r2SCAN+D3(BJ)+SOC gives neutral Sc_Ir (site 3 of 3) in Sc6Ir5Pt (Cmmm) (36-atom host supercell) a density of states within about 0.4 eV of the Fermi level of 0.438 states/eV per atom.